First-principles data

With HSE06-D3(BJ)//r2SCAN+rVV10, we obtain for the reaction O-SiHCl2* + NH3 → O-SiHCl(NH2)* + HCl (co-reactant's ligand exchange; following O-H* + SiHCl3 → O-SiHCl2* + HCl; the grafted Si is bonded to one O of the surface) on hydroxylated α-cristobalite SiO2(101) with 4.9 single silanols per nm² (1.63 nm² cell) (remark: r2SCAN+rVV10 missed its lab check on barriers) an activation barrier (largest rise from a minimum to a saddle) of 0.53 eV and a transition-state energy (relative to the separated reactants) of -0.20 eV.